Calculated properties

Task: estimate the rigid-ion Morse (force field) result for Ca4Zr3O10 (I4/mmm).
Answer: lowest optical phonon at the zone centre (negative if imaginary) -97.82 cm⁻¹